r2SCAN with HSE06's shift gives amorphous (SiO<sub>2</sub>)<sub>0.67</sub>(B<sub>2</sub>O<sub>3</sub>)<sub>0.136</sub>(ZrO<sub>2</sub>)<sub>0.193</sub> (remark: a learned potential made the glass) a computed band gap energy by the Tauc method of 6.04 eV and a refractive index at 633 nm of 1.591.
r2SCAN with HSE06's shift gives amorphous Ge<sub>35</sub>As<sub>15</sub>Sb<sub>5</sub>Te<sub>45</sub> (at.%) (remark: a learned potential made the glass) a refractive index at 1550 nm of 4.512.
r2SCAN gives amorphous (SiO<sub>2</sub>)<sub>0.822</sub>(Li<sub>2</sub>O)<sub>0.111</sub>(CaO)<sub>0.067</sub> (remark: a learned potential made the glass) an ε(0) of 5.16.
r2SCAN+rVV10 gives amorphous Si84Zr16 oxynitride with 50% N (remark: a learned potential made the glass) a density (d) of 3.261 g/cm3, a Young's modulus (Y) of 155 GPa, an avg. CN of cations of 4.28, a mean nearest-neighbour bond distance of 1.788 Å and a ΔE<sub>f</sub> of -2.02 eV atom⁻¹.
r2SCAN gives amorphous (ZnO)<sub>0.81</sub>(Al<sub>2</sub>O<sub>3</sub>)<sub>0.155</sub>(In<sub>2</sub>O<sub>3</sub>)<sub>0.036</sub> (remark: a learned potential made the glass) an ε(0) of 11.3.
r2SCAN with HSE06's shift gives amorphous Hf56Lu44 oxynitride with 50% N (remark: a learned potential made the glass) a computed band gap energy by the Tauc method of 3.28 eV and a refractive index at 633 nm of 2.402.
r2SCAN with HSE06's shift gives amorphous (SiO<sub>2</sub>)<sub>0.667</sub>(K<sub>2</sub>O)<sub>0.2</sub>(P<sub>2</sub>O<sub>5</sub>)<sub>0.073</sub>(Na<sub>2</sub>O)<sub>0.06</sub> (remark: a learned potential made the glass) a computed band gap energy by the Tauc method of 6.03 eV and a refractive index at 633 nm of 1.488.
r2SCAN with HSE06's shift predicts that amorphous Sb40Se46Te14 (remark: a learned potential made the glass; this method failed a lab check: Tauc gap, between like materials) has a computed band gap energy by the Tauc method of 1.16 eV.
r2SCAN with HSE06's shift predicts that amorphous La50Sc50 oxynitride with 10% N (remark: a learned potential made the glass) has a computed band gap energy by the Tauc method of 3.63 eV and a refractive index at 633 nm of 2.183.
r2SCAN with HSE06's shift predicts that amorphous As<sub>13</sub>Sb<sub>56</sub>Te<sub>31</sub> (at.%) (remark: a learned potential made the glass; this method failed a lab check: Tauc gap, between like materials) has a computed band gap energy by the Tauc method of 0.274 eV.
r2SCAN+rVV10 predicts that amorphous Si<sub>43</sub>C<sub>32</sub>N<sub>25</sub> (at.%, 2.767 g/cm3) (remark: a learned potential made the glass) has a Young's modulus (Y) of 245 GPa, an average atomic coordination of 3.58, a mean nearest-neighbour bond distance of 1.821 Å, a ΔE<sub>f</sub> of -0.240 eV atom⁻¹ and a p of -5.5 GPa.
r2SCAN gives amorphous (SiO<sub>2</sub>)<sub>0.889</sub>(Al<sub>2</sub>O<sub>3</sub>)<sub>0.111</sub> (remark: a learned potential made the glass) an ε(0) of 4.25.